{"compound": "Zn3Al2S6", "space_group": "C2, No. 5", "method": "r2SCAN, with the LDA for the positron", "positron bulk lifetime τb [ps]": 237}
{"compound": "NaRh5P3", "space_group": "P4/nmm, No. 129", "method": "r2SCAN, with the LDA for the positron", "positron bulk lifetime τb [ps]": 217}